DFT results

crystal; space group; system; theory; remark; result
Sc3Ru2Cu; P4/mmm, tetragonal; -; OFR2; -; average DOS within approximately ±0.2 eV of the Fermi level 0.586 states/eV per atom
Pd2In3; P-3m1, trigonal; -2.4% strain applied along the [0001] axis; BLYP; -; "average DOS within approximately ±0.2 eV of the Fermi level 0.319 states/eV per atom; strain energy Es 3.611 meV/atom; uniaxial stress (tension positive) -2.041 GPa"
InGa2BAs4; R3m, rhombohedral; (0001)-plane biaxial strain: -0.8%; optB86b-vdW; -; average DOS within approximately ±0.2 eV of the Fermi level 0.035 states/eV per atom
Mo3Rh2Cu3; P-4m2, tetragonal; -; r2SCAN+SOC; -; average DOS within approximately ±0.2 eV of the Fermi level 0.709 states/eV per atom
Zn2ScPd3; P4/mmm, tetragonal; at the lattice parameters of Mg2ScPd3; WC; -; average DOS within approximately ±0.2 eV of the Fermi level 0.453 states/eV per atom
PdAl; Pmmn; -; DFT-HSE06; doubtful: it relaxed to a cell whose proportions differ from the given one's by over 8%; "average DOS within approximately ±0.2 eV of the Fermi level 0.330 states/eV per atom; average Fermi velocity 8.412 10⁵ m/s"
TaNi6Cd; P4/mmm, tetragonal; -; PBEsol+SOC; -; average DOS within approximately ±0.2 eV of the Fermi level 0.871 states/eV per atom
Cu2Ga2S5; P-3m1; on the lattice of Mn2Ga2S5; r2SCAN+SOC; doubtful; average DOS within approximately ±0.2 eV of the Fermi level 0.494 states/eV per atom
Sc2SeP; R3m, rhombohedral; -; DFT-HSE06; -; "average DOS within approximately ±0.2 eV of the Fermi level 0.415 states/eV per atom; average Fermi velocity 4.378 10⁵ m/s"
Hf2SSe2Te; P3m1; -; r2SCAN+rVV10; -; average DOS within approximately ±0.2 eV of the Fermi level 0.132 states/eV per atom
HfRhPtAu; Pmmm, orthorhombic; -; WC+SOC; -; average DOS within approximately ±0.2 eV of the Fermi level 0.094 states/eV per atom
MgScIrCu; F-43m, cubic; -; revTPSS; -; "average DOS within approximately ±0.2 eV of the Fermi level 0.535 states/eV per atom; average Fermi velocity 5.053 10⁵ m/s"
Zr3TiN; Pm-3m, cubic; -; DFT (LDA); -; average DOS within approximately ±0.2 eV of the Fermi level 0.943 states/eV per atom
TaNb3Ni2; Amm2, orthorhombic; (100)-plane biaxial strain: -0.8%; r2SCAN+SOC; -; "average DOS within approximately ±0.2 eV of the Fermi level 0.804 states/eV per atom; strain energy Es 1.025 meV/atom; avg. in-plane stress (+ = tension) -1.260 GPa"
Zr3MoSi2; Fmm2, orthorhombic; -; DFT-r2SCAN; -; "average DOS within approximately ±0.2 eV of the Fermi level 0.600 states/eV per atom; unscreened plasma energy averaged over polarisation directions 3.516 eV; directionally averaged resistivity–mean free path product 15.67 10⁻¹⁶ Ω m²"
Sr2Ga3Al; P-6m2, hexagonal; -; r2SCAN-L; doubtful; average DOS within approximately ±0.2 eV of the Fermi level 0.411 states/eV per atom